With r2SCAN+rVV10, we obtain for magnesium-doped bulk ZnO in the graphite-like hexagonal phase (sheets held planar, 50% doping on a cation basis, dopants filling neighboring sheets one by one) (variable-cell relaxation to zero stress, Zn24Mg24O48 supercell) an average volume per cation of 22.10 Å^3 and a c/a ratio of 1.237.
Calculations on Lu-doped wurtzite Al0.83Sc0.17N with Lu on 16.7% of cation sites (unstressed, one Al32Sc8Lu8N48 SQS, uniform polarity inversion across the flat-layer hexagonal state) with r2SCAN+rVV10 yield a volume per cation site at the transition state of 22.58 Å^3, a c/a at the transition state of 1.264 and a calculated VBM–CBM gap (at the transition state) of 1.97 eV.
With r2SCAN+rVV10, we obtain for Pca2₁ Hf0.25Zr0.75O2 with an uncompensated oxygen-vacancy concentration of 3.12% of the O sublattice (cell relaxed to zero stress, single Zr24Hf8O62 SQS, all units switched together through Pbcm, oxygen penetrating the cation planes) a volume per cation site at the transition state of 32.47 Å^3 and a calculated VBM–CBM gap (at the transition state) of 1.95 eV.
With r2SCAN+rVV10, we obtain for sphalerite-type Al0.67Sc0.33N with 2.08% Be occupancy of the cation sites and 2.08% O occupancy of the anion sites (zero external stress, random alloy modelled by one Al31Sc16BeN47O SQS) an average volume per cation of 23.17 Å^3.
With r2SCAN+rVV10, we obtain for HfO2, polar orthorhombic phase (Pca21) ((111) orientation, -2% biaxial strain, uniform P reversal, +P → tetragonal → -P) a volume per cation site at the transition state of 33.00 Å^3 and a calculated VBM–CBM gap (at the transition state) of 5.34 eV.
With r2SCAN+rVV10, we obtain for t-phase (P42/nmc) ZrO2 with Ge dopants on 6.25% of cation sites filling adjacent cation planes in turn, planes normal to c in the polar phase (variable-cell relaxation to zero stress, Zr30Ge2O64 supercell) an average volume per cation of 33.39 Å^3.
With r2SCAN+rVV10, we obtain for Ca-doped polar orthorhombic HfO2 (Pca2₁) with Ca on 3.12% of cation sites and charge-compensating vacancies on 1.56% of O sites ((111) film, ε_xx = ε_yy = 0%, single SQS cell (Hf31CaO63), lowest unconstrained switching pathway found, 32 f.u. switched) a volume per cation site at the transition state of 33.59 Å^3 and a calculated VBM–CBM gap (at the transition state) of 4.39 eV.
Calculations on wurtzite Al0.67Sc0.33N with Lu on 16.7% of the cation sites (stress-free, one quasi-random Al24Sc16Lu8N48 cell) with r2SCAN+rVV10 yield an average volume per cation of 24.68 Å^3, a c/a ratio of 1.464 and a mean wurtzite u value of 0.4101.
Calculations on Ni-doped polar orthorhombic Hf0.5Zr0.5O2 (Pca2₁) with Ni on 6.25% of cation sites and charge-compensating vacancies on 3.12% of O sites (zero external stress, single Hf15Zr15Ni2O62 SQS cell, lowest-lying free (unconstrained) switching path found, 32-f.u. cell) with r2SCAN+rVV10 (remark: an electronic state is unsure) yield a volume per cation site at the transition state of 33.58 Å^3 and a calculated VBM–CBM gap (at the transition state) of 1.91 eV.
Calculations on Gd-doped wurtzite AlN with Gd on 8.33% of cation sites ((0001) film with ε_xx = ε_yy = -3% in the film plane, one Al44Gd4N48 SQS supercell, all dipoles reversed together via the layered hexagonal structure) with r2SCAN+rVV10 (remark: 4f levels left out) yield a volume per cation site at the transition state of 21.87 Å^3, a c/a at the transition state of 1.739 and a calculated VBM–CBM gap (at the transition state) of 2.73 eV.
With r2SCAN+rVV10, we obtain for polar orthorhombic (Pca21) HfO2 with Ba on 3.12% of the cation sites and compensating vacancies on 1.56% of the O sites ((001) film at -2% biaxial strain, one quasi-random Hf31BaO63 cell, uniform polarization reversal with the polar and spacer layers swapping roles) a volume per cation site at the transition state of 32.58 Å^3 and a calculated VBM–CBM gap (at the transition state) of 4.62 eV.
With r2SCAN+rVV10, we obtain for layered hexagonal AlN co-doped with 8.33 cat% Mg and 8.33 cat% Si, held flat (zero external stress, random alloy modelled by one Al40Mg4Si4N48 SQS) an average volume per cation of 19.46 Å^3 and a c/a ratio of 1.253.
Calculations on zinc blende Al0.75Sc0.25N doped with 33.3% Ga on the cation sites (zero external stress, random alloy modelled by one Al20Ga16Sc12N48 SQS) with r2SCAN+rVV10 yield an average volume per cation of 23.26 Å^3.
Calculations on rock-salt Ga0.75Sc0.25N doped with 2.08 at.% La (cation basis) (zero external stress, random alloy modelled by one Ga35Sc12LaN48 SQS) with r2SCAN+rVV10 yield an average volume per cation of 20.19 Å^3.
With r2SCAN+rVV10, we obtain for wurtzite AlN with substitutional Mg (4.17% of cations) and substitutional O (4.17% of anions) (zero external stress, single Al46Mg2N46O2 SQS cell, lowest-lying free (unconstrained) switching path found, 48-f.u. cell) a volume per cation site at the transition state of 21.23 Å^3, a c/a at the transition state of 1.606 and a calculated VBM–CBM gap (at the transition state) of 4.01 eV.
Calculations on rock salt-type Al0.67Sc0.33N:Mg,Ti (8.33% Mg, 8.33% Ti, relative to all cations) (zero external stress, random alloy modelled by one Al24Sc16Ti4Mg4N48 SQS) with r2SCAN+rVV10 yield an average volume per cation of 19.19 Å^3.
With r2SCAN+rVV10, we obtain for tetragonal (P42/nmc) Hf0.5Zr0.5O2 co-doped with Gd on 12.5% and Ge on 6.25% of the cation sites, with compensating vacancies on 3.12% of the O sites (zero external stress, random alloy modelled by one Hf13Zr13Gd4Ge2O62 SQS) an average volume per cation of 33.72 Å^3.
Calculations on wurtzite-type AlN with magnesium substituted on 8.33% and silicon on 8.33% of the cation sites ((0001) film, ε_xx = ε_yy = -2%, single SQS cell (Al40Mg4Si4N48)) with r2SCAN+rVV10 yield an average volume per cation of 20.26 Å^3, a c/a ratio of 1.654, a mean wurtzite u value of 0.3762 and a σ_in-plane, mean (+ tensile, − compressive) of -10.1 GPa.
Calculations on tetragonal (P42/nmc) ZrO2 with N on 3.12% of the anion sites and H on 3.12% of the anion sites (variable-cell relaxation to zero stress, Zr32O60N2H2 supercell) with r2SCAN+rVV10 yield an average volume per cation of 33.46 Å^3.
Calculations on HfO2 with the monoclinic P21/c structure and 6.25% cationic substitution by Ce (in-plane lattice fixed to the polar phase's (111) plane at +2% biaxial strain, most stable orientation of this phase, one Hf30Ce2O64 special quasirandom structure) with r2SCAN+rVV10 yield an average volume per cation of 33.67 Å^3 and a σ_in-plane, mean (+ tensile, − compressive) of -2.1 GPa.
With r2SCAN+rVV10, we obtain for ZrO2:(Gd,F) in the polar Pca2₁ phase, 12.5% cation-site Gd and 6.25% anion-site F (zero external stress, random alloy modelled by one Zr28Gd4O60F4 SQS) an average volume per cation of 34.93 Å^3 and an average polar anion displacement relative to the fluorite structure of 0.276 Å.
With r2SCAN+rVV10, we obtain for Ca-Zr codoped zincblende GaN with 12.5% and 12.5% of the cations replaced, respectively (zero external stress, random alloy modelled by one Ga36Ca6Zr6N48 SQS) an average volume per cation of 25.01 Å^3.
Calculations on HfO2:Si (Pca2₁, Si on 6.25% of cation sites) ((111) layer under equibiaxial strain of -1%, one Hf30Si2O64 special quasi-random cell, domain-wall-free polarization reversal through the tetragonal phase) with r2SCAN+rVV10 (remark: the tetragonal structure is distorted) yield a volume per cation site at the transition state of 33.03 Å^3 and a calculated VBM–CBM gap (at the transition state) of 4.86 eV.
Calculations on Dy-doped polar orthorhombic Hf0.5Zr0.5O2 (Pca2₁) with Dy on 6.25% of cation sites and charge-compensating vacancies on 1.56% of O sites (zero external stress, single Hf15Zr15Dy2O63 SQS cell, lowest-lying free (unconstrained) switching path found, 32-f.u. cell) with r2SCAN+rVV10 (remark: 4f levels left out) yield a volume per cation site at the transition state of 33.85 Å^3 and a calculated VBM–CBM gap (at the transition state) of 4.19 eV.